First-principles data

[PBE0-D3(BJ)] gas-phase reaction Mo(PF3)3 → Mo(PF3)2 + PF3: Mo-L bond length in the reactant (L = leaving ligand, bound through P) = 2.197 Å, Σ(Wiberg-Mayer bond orders) to the leaving ligand = 1.25, relaxed stretching force constant of the bond being broken = 289 N/m, Bader fragment charge of the leaving ligand before dissociation = -0.18 e, vertical bond dissociation energy, electronic energy only = 284 kJ/mol